Computed values

Cu2Si3P5 (space group Imm2)
functional: PBEsol, at 300 K with vibrations
volume at 300 K with vibrations by PBEsol: 17.66 Å³ per atom